Within DFT-r2SCAN, Ti (space group P6/mmm) is found to have a vibrational Helmholtz free energy at 50 K of 36 meV atom⁻¹, a vibrational Helmholtz free energy at 100 K of 33 meV atom⁻¹, a vibrational Helmholtz free energy at 200 K of 19 meV atom⁻¹, a vibrational Helmholtz free energy at 298 K of -6 meV atom⁻¹, a vibrational Helmholtz free energy at 600 K of -125 meV atom⁻¹ and a vibrational Helmholtz free energy at 1000 K of -343 meV atom⁻¹.
Within r2SCAN+rVV10, high-temperature GeSe2 is found to have a vibrational Helmholtz free energy at 50 K of 28 meV atom⁻¹, a vibrational Helmholtz free energy at 100 K of 22 meV atom⁻¹, a vibrational Helmholtz free energy at 200 K of -2 meV atom⁻¹, a vibrational Helmholtz free energy at 298 K of -37 meV atom⁻¹, a vibrational Helmholtz free energy at 600 K of -187 meV atom⁻¹ and a vibrational Helmholtz free energy at 1000 K of -444 meV atom⁻¹.
Within DFT-r2SCAN, orthorhombic Pb2MgWO6 (space group Pnma) is found to have a vibrational Helmholtz free energy at 50 K of 56 meV atom⁻¹, a vibrational Helmholtz free energy at 100 K of 53 meV atom⁻¹, a vibrational Helmholtz free energy at 200 K of 38 meV atom⁻¹, a vibrational Helmholtz free energy at 298 K of 16 meV atom⁻¹, a vibrational Helmholtz free energy at 600 K of -91 meV atom⁻¹ and a vibrational Helmholtz free energy at 1000 K of -290 meV atom⁻¹.
KY3F10 (space group Fm-3m) was studied in DFT-r2SCAN, where its vibrational Helmholtz free energy at 50 K equals 47 meV atom⁻¹, its vibrational Helmholtz free energy at 100 K equals 45 meV atom⁻¹, its vibrational Helmholtz free energy at 200 K equals 32 meV atom⁻¹, its vibrational Helmholtz free energy at 298 K equals 10 meV atom⁻¹, its vibrational Helmholtz free energy at 600 K equals -96 meV atom⁻¹ and its vibrational Helmholtz free energy at 1000 K equals -295 meV atom⁻¹.